Q: What does r2SCAN molecular dynamics give for the recoil ejection of SiF from the surface of Si(100)-(2×1), with one OH and one H on each dimer, and every OH on the same side of the row, then modified (OH replaced by F: 3.4 per nm²) (kick along the outward normal to the group SiF as a whole, which has 3 Si-Si bonds to the surface and whose Si lies 1.51 Å below the highest atom, 1.18 nm² cell at 0 K, one trajectory after a recoil of 8.666 eV)?
A: The potential energy gained by the system at time 100.3 fs is 6.65 eV, the potential energy gained by the system at time 125.8 fs is 6.83 eV and the potential energy gained by the system at time 155.8 fs is 6.89 eV.